DFT results

r²SCAN predicts that AlPdPtZn (F-43m, cubic) has an imaginary part of the interband dielectric function at 3 eV of 5.2 and an imaginary part of the interband dielectric function at 5 eV of 5.5.

r²SCAN gives PdPt3Th4 (Pmm2, orthorhombic) a Bader partial charge averaged over Th sites of 1.75 e, a Bader partial charge averaged over Pd sites of -1.49 e and a Bader partial charge averaged over Pt sites of -1.84 e.

r²SCAN gives Pt2RhS4 (Imma, orthorhombic) an average interband dielectric loss factor ε″ over the 800–2500 nm band of 12.

r²SCAN predicts that Ca2H8Hf (Imm2, orthorhombic) has an E_f of -0.6 eV atom⁻¹.